Computed values

BH$_{2}$F on Mo(111) by rev-vdW-DF2 => shortest bond from adsorbate B to surface Mo 2.38 Å, shortest bond from adsorbate H to surface Mo 1.92 Å, shortest bond from adsorbate F to surface Mo 2.22 Å, B-H bond length within the adsorbate 1.31 Å, B-F bond length within the adsorbate 1.53 Å